We ran r²SCAN on Sr3Pd6Sn3As2P in Fmm2 and found that its average distance from As to its 5 nearest neighbors is 2.608 Å.